Computed values

ωB97M-V/SMD//B3LYP-D4 gives the first transition state in the aqueous cleavage of the Zr-N bond of Zr(OH)3-NHZr(OH)3 (a cluster model of the oxidised surface of a nitride of Zr) by HF2⁻ (3 further explicit waters, etchant at 1 mol/L, a path on which the metal first binds the new group; at this point: Zr-F forms) a Zr-N Wiberg bond order (bond to the leaving group) of 0.47, an intrinsic atomic orbital charge on the central Zr of 1.77 e, an intrinsic atomic orbital charge on the leaving N of -0.97 e and a Zr-F Wiberg bond order (forming bond) of 0.07.
ωB97M-V/SMD//B3LYP-D4 gives the intermediate in the aqueous cleavage of the Zr-N bond of Zr(OH)3-NH2 (a cluster model of the oxidised surface of a nitride of Zr) by HF (3 further explicit waters, etchant at 1 mol/L, a path on which the metal first binds the new group; at this point: with the bond whole and a new group other than water on the metal) a Zr-N Wiberg bond order (bond to the leaving group) of 0.31, an intrinsic atomic orbital charge on the central Zr of 1.74 e, an intrinsic atomic orbital charge on the leaving N of -0.81 e and a Zr-F Wiberg bond order (new bond) of 0.60.
ωB97M-V/SMD//B3LYP-D4 predicts that the first intermediate in the aqueous cleavage of the Zr-N bond of Zr(OH)3-NHZr(OH)3 (a cluster model of the oxidised surface of a nitride of Zr) by HF2⁻ (3 further explicit waters, etchant at 1 mol/L, a path on which the metal first binds the new group; at this point: with the bond whole and a new group other than water on the metal) has a Zr-N Wiberg bond order (bond to the leaving group) of 0.43, an intrinsic atomic orbital charge on the central Zr of 1.75 e, an intrinsic atomic orbital charge on the leaving N of -0.97 e and a Zr-F Wiberg bond order (new bond) of 0.65.
ωB97M-V/SMD//B3LYP-D4 gives the second transition state in the aqueous cleavage of the Zr-N bond of ZrF3-NHZr(OH)3 (a cluster model of the oxidised surface of a nitride of Zr) by HF2⁻ (3 further explicit waters, etchant at 1 mol/L, a path on which the metal first binds the new group; at this point: Zr-F forms) a Zr-N Wiberg bond order (bond to the leaving group) of 0.60, an intrinsic atomic orbital charge on the central Zr of 1.94 e, an intrinsic atomic orbital charge on the leaving N of -0.98 e and a Zr-F Wiberg bond order (forming bond) of 0.04.
ωB97M-V/SMD//B3LYP-D4 gives the third transition state in the aqueous cleavage of the Zr-N bond of ZrF3-NHZr(OH)3 (a cluster model of the oxidised surface of a nitride of Zr) by HF2⁻ (3 further explicit waters, etchant at 1 mol/L, a path on which the metal first binds the new group; at this point: Zr-N breaks) a Zr-N Wiberg bond order (bond to the leaving group) of 0.05, an intrinsic atomic orbital charge on the central Zr of 1.97 e and an intrinsic atomic orbital charge on the leaving N of -1.00 e.
ωB97M-V/SMD//B3LYP-D4 predicts that the first transition state in the aqueous cleavage of the Zr-N bond of Zr(OH)3-NH2 (a cluster model of the oxidised surface of a nitride of Zr) by F⁻ (3 further explicit waters, etchant at 1 mol/L, a path on which the metal first binds the new group; at this point: Zr-F forms) has a Zr-N Wiberg bond order (bond to the leaving group) of 0.30, an intrinsic atomic orbital charge on the central Zr of 1.74 e, an intrinsic atomic orbital charge on the leaving N of -0.81 e and a Zr-F Wiberg bond order (forming bond) of 0.06.